First-principles data

crystal & symmetry & method & modulus of elasticity in shear [GPa] & Young's modulus E [GPa] \\
\hline
LiGe & P2/m & r2SCAN & 36 & 87 \\